Computed values

AgAl2Cu2Ni [P4mm], gold on the nickel site (Au_Ni), substituted fraction x = 1/4; WC; density of states N(E) averaged over approximately EF ± 0.4 eV 0.292 states/eV per atom
β-BFe [Pnma], (001) facet, film thickness 8.0 Å; DFT (LDA); theoretical E_gap 0.00 eV [measured: bulk BFe (Pnma): band gap 0 eV (a metal, no gap)]
RuCoSi2, (100) film, about 9 Å thick, with Pt for the outermost Ru; DFT-PBE; magnetic moment per atom 0.15 μB per atom
1T-HfSe2, 2D form, 1L; HSE06@PBE; theoretical E_gap 1.29 eV [measured: bulk HfSe2 (P-3m1): band gap 1.1 eV]
zinc-blende AlP [F-43m], (110) facet, film thickness 9.7 Å; DFT-r2SCAN; CBM depth below vacuum 4.56 eV
β-Mn-type Al2CMo3, boron on the carbon site (B_C), substituted fraction x = 1/4; DFT-PBEsol; lattice constant a 6.844 angstrom; average distance from the impurity site to the 6 nearest atoms 2.203 angstrom; atomic volume change ΔΩ/Ω0 0.843 %
ordered In0.5Al0.5N [R3m], (11-20) facet, film thickness 8.3 Å; DFT-PBE; mean NN distance 1.930 angstrom; slab thickness between the outermost nuclei 7.095 angstrom; shortest nearest-neighbor distance 1.820 angstrom
CsCl-type CoSi [Pm-3m], (110) facet, film thickness 17.7 Å; DFT-r2SCAN (remark: doubtful: it includes the strain energy of another functional's geometry); surface energy per unit area 1.10 J/m²
ordered InS0.5Se0.5 [Cm]; HSE06+D3(BJ); theoretical E_gap 1.31 eV
Al2GaSb3 [P3m1], (11-20) facet, film thickness 6.6 Å; DFT-PBE (remark: doubtful: the gap is so narrow that the bands may be crossed or inverted); theoretical minimum vertical band gap 0.384 eV
AuNa4Pb4Pd3 [C222]; DFT-PBEsol; Pd–neighbour distance averaged over the 10 closest atoms 2.911 angstrom
ThCr2Si2-type Co2ScSi2, platinum on the cobalt site (Pt_Co), substituted fraction x = 1/10; DFT-PBEsol; lattice constant a 3.750 angstrom; c-axis lattice parameter 9.602 angstrom; average distance from the impurity site to the 4 nearest atoms 2.350 angstrom; atomic volume change ΔΩ/Ω0 1.886 %
GaBPAs [R3m], Ge substituting for As, 1 in 7; MS2; density of states N(E) averaged over approximately EF ± 0.4 eV 0.108 states/eV per atom
Y2Sc3AlN6 [Pmmm]; DFT-PBE; arithmetic mean of the Voigt and Reuss shear moduli 70.53 GPa; Young's modulus (Voigt–Reuss–Hill average) 187.3 GPa; maximum zone-centre vibrational frequency of the computational cell 658.0 cm^-1
ordered In0.4Al0.6As [I-4m2], (100) facet, film thickness 6.2 Å; DFT-PBEsol; ionisation energy 5.07 eV
BN [Fmm2], carbon on the nitrogen site (C_N), 1-in-12 doping, with +0.75% equibiaxial strain parallel to (010); DFT-r2SCAN (remark: doubtful: it includes the strain energy of another functional's geometry); ΔE_sub 4.14 eV